First-principles data

At the DFT-r2SCAN level, MnRb3H6 (space group Fm-3m, No. 225) shows a site-resolved magnetic moment (Mn) of 1.70 μ_B.
At the DFT-r2SCAN level, MnAu4Bi (space group P4/mmm) shows a site-resolved magnetic moment (Mn) of 4.27 μ_B.
At the DFT-r2SCAN level, CoMnHf2 (space group P4/mmm, No. 123) shows a site-resolved magnetic moment (Hf) of -0.06 μ_B, a site-resolved magnetic moment (Mn) of -0.46 μ_B and a site-resolved magnetic moment (Co) of 1.17 μ_B.
At the DFT-r2SCAN level, HfNp2Na2S6 (space group C2/m, No. 12) shows a site-resolved magnetic moment (Np) of 3.59 μ_B and a site-resolved magnetic moment (Hf) of 0.06 μ_B.
According to r2SCAN+rVV10, Pu2AsI2 (space group P-3m1, No. 164) has a site-resolved magnetic moment (Pu) of 5.01 μ_B, a site-resolved magnetic moment (As) of -0.14 μ_B and a site-resolved magnetic moment (I) of -0.04 μ_B.
At the r2SCAN+U level, NiNa2Cl2F2 (space group C2/m, No. 12) shows a site-resolved magnetic moment (Ni) of 1.67 μ_B, a site-resolved magnetic moment (Cl) of 0.07 μ_B and a site-resolved magnetic moment (F) of 0.03 μ_B.
At the r2SCAN+U level, MoWCrO6 (space group P-31c, No. 163) shows a site-resolved magnetic moment (Cr) of 2.45 μ_B, a site-resolved magnetic moment (W) of 0.11 μ_B and a site-resolved magnetic moment (Mo) of 1.79 μ_B.
According to DFT-r2SCAN, MnV12Si3 (space group Pmmm, No. 47) has a site-resolved magnetic moment (Mn) of -2.00 μ_B.